We ran DFT (LDA) on trigonal CdGe2I6 (P-3m1) ((0001) plane strained biaxially by +3%) and found that its strain energy per atom is 9.135 meV per atom and its mean in-plane normal stress in the tension-positive convention is 1.426 GPa.
We ran MACE-MPA-0 (machine-learned potential) on TiVSi2 (Immm) (+2% uniaxial strain along [001]) and found that its strain energy per atom is 2.187 meV per atom and its uniaxial stress (+ tensile, − compressive) is 2.481 GPa.
We ran SevenNet-l3i5 (machine-learned potential) on Cs3ZnCl5 (I4/mcm) (+1.5% uniaxial strain along [100], other dimensions held) and found that its strain energy per atom is 0.392 meV per atom and its uniaxial stress (+ tensile, − compressive) is 0.221 GPa.
We ran MACE-MPA-0 (machine-learned potential) on a freestanding sheet of VSnS2Se2 (uniaxially strained in-plane by -0.75%, normal to a shortest lattice vector) and found that its strain energy per atom is 0.331 meV per atom and its σ2D (uniaxial, tensile positive) is -0.372 N/m.
When trigonal HgZnS2 (P3m1) (uniaxial [11-20] strain of -1.5%) is calculated with SevenNet-l3i5 (machine-learned potential), the strain energy per atom is 0.808 meV per atom and the uniaxial stress (+ tensile, − compressive) is -0.737 GPa.
When CoNi3Si8 (Pm-3m) (+1% biaxial strain in the (001) plane) is calculated with DFT-r2SCAN, the strain energy per atom is 1.709 meV per atom and the mean in-plane normal stress in the tension-positive convention is 2.316 GPa.
We ran CHGNet 0.3.0 (machine-learned potential) on tetragonal BST50 (BaSrTi2O6) (P4/mmm) ((100) plane strained biaxially by +2.4%) and found that its strain energy per atom is 12.08 meV per atom and its mean in-plane normal stress in the tension-positive convention is 6.201 GPa.
When anatase-type zirconium dioxide (uniaxial [001] strain of -0.75%) is calculated with rigid-ion Morse (force field), the strain energy per atom is 0.454 meV per atom and the uniaxial stress (+ tensile, − compressive) is -1.362 GPa.
We ran rigid-ion Morse (force field) on monoclinic zinc metasilicate (ZnSiO3) (C2/m) (-2.4% (010) biaxial strain, out-of-plane dimension fixed) (remark: doubtful: it relaxed to a cell whose proportions differ from the given one's by over 8%) and found that its strain energy per atom is 10.94 meV per atom and its mean in-plane normal stress in the tension-positive convention is -6.857 GPa.
When orthorhombic In3AsSb2 (Imm2) ((001) plane strained biaxially by +2.25%) is calculated with PET-OMAD-S (machine-learned potential), the strain energy per atom is 5.554 meV per atom and the mean in-plane normal stress in the tension-positive convention is 1.163 GPa.
We ran DFT-PBEsol on ZrTi7Si8 (Pmmm) (-1% uniaxial strain along [100]) (remark: doubtful) and found that its strain energy per atom is 0.462 meV per atom.
We ran PET-OMat-S (machine-learned potential) on tetragonal NaAlSi (P4/nmm) ((001) plane strained biaxially by +0.75%) and found that its strain energy per atom is 0.670 meV per atom and its mean in-plane normal stress in the tension-positive convention is 0.671 GPa.
When a freestanding sheet of In3Al2GaSe6 (under an in-plane biaxial strain of +2.25%) is calculated with PET-MAD-S 1.6+D3(BJ) (machine-learned potential), the strain energy per atom is 8.357 meV per atom and the mean in-plane stress (σxx + σyy)/2 (negative in compression) is 1.735 N/m.
When trigonal Hg2SSe (P3m1) ((0001) plane strained biaxially by -2.25%) is calculated with PET-OMat-S (machine-learned potential), the strain energy per atom is 6.921 meV per atom and the mean in-plane normal stress in the tension-positive convention is -1.727 GPa.
We ran PET-OMAD-S (machine-learned potential) on Ti3Nb2CN4 (R3m) (-1% uniaxial strain along [0001]) and found that its strain energy per atom is 0.927 meV per atom and its uniaxial stress (+ tensile, − compressive) is -2.897 GPa.
We ran DFT-PBEsol on trigonal Ge3Si (P3m1) (+2.4% uniaxial deformation along [1-100], cell otherwise fixed) and found that its strain energy per atom is 5.444 meV per atom and its uniaxial stress (+ tensile, − compressive) is 3.381 GPa.
We ran GFN1-xTB (tight binding) on tetragonal SnCSi6 (P-42m) (-1.5% (001) biaxial strain, out-of-plane dimension fixed) and found that its strain energy per atom is 6.541 meV per atom and its mean in-plane normal stress in the tension-positive convention is -3.653 GPa.
We ran PET-OMat-S (machine-learned potential) on rhombohedral VHfCN (R3m) (uniaxial [1-100] strain of -1%) and found that its strain energy per atom is 1.187 meV per atom and its uniaxial stress (+ tensile, − compressive) is -3.666 GPa.
When rhombohedral LaScB2O6 (R-3) (uniaxial [11-20] strain of +1.5%) is calculated with DFT-r2SCAN, the strain energy per atom is 1.275 meV per atom and the uniaxial stress (+ tensile, − compressive) is 2.471 GPa.
We ran PBE+SOC on rhombohedral PbSnSSe (R3m) ((0001) plane strained biaxially by -1.6%) and found that its strain energy per atom is 3.254 meV per atom and its mean in-plane normal stress in the tension-positive convention is -1.218 GPa.
When Sn2PtSe6 (P-3m1) (-2.4% uniaxial strain along [11-20]) is calculated with PET-MAD-S 1.6+D3(BJ) (machine-learned potential), the strain energy per atom is 4.443 meV per atom and the uniaxial stress (+ tensile, − compressive) is -2.474 GPa.
When BaSrF2Cl2 (Imma) (+1% uniaxial strain along [010], other dimensions held) is calculated with PET-MAD-S 1.6 (machine-learned potential), the strain energy per atom is 0.522 meV per atom and the uniaxial stress (+ tensile, − compressive) is 0.756 GPa.
When a freestanding sheet of WMoS2Se2 (uniaxial ε = +1.6% along the shortest lattice translation) is calculated with Stillinger-Weber (force field), the strain energy per atom is 2.575 meV per atom and the σ2D (uniaxial, tensile positive) is 1.713 N/m.
When trigonal MgZnO2 (P3m1) ((0001) plane strained biaxially by -0.8%) is calculated with rigid-ion Morse (force field), the strain energy per atom is 0.748 meV per atom and the mean in-plane normal stress in the tension-positive convention is -1.299 GPa.